Calculated properties

gas-phase ion-pair formation e⁻ + InMe2(NSi2H6) → InMe(NSi2H6)⁺ + CH3⁻ + e⁻ by PBE0-D3(BJ)//ωB97X-D3(BJ) (remark: not checked against measurements) => thermochemical threshold E_th(0 K) 9.00 eV